Computed values

tetragonal PdPtSi₄ (space group P4/mmm, no. 123), at a pressure of 5 GPa; r²SCAN+SOC; V/N: 15.5 Å3/atom